First-principles data

PBEsol predicts that the point defect N_O in cubic tungsten(VI) oxide (1/24 substitution) has a net μ_spin per cell of 1 μ_B and a maximum atom-resolved spin moment of 0.420 μ_B.

rev-vdW-DF2 predicts that I substituting for Se in WMo3Se2Te6 (P-6m2) (1 in 6) (remark: doubtful: the moment doesn't fit the electron count, so bands are partly filled on this k-mesh) has a net μ_spin per cell of 0.619 μ_B and a maximum atom-resolved spin moment of 0.135 μ_B.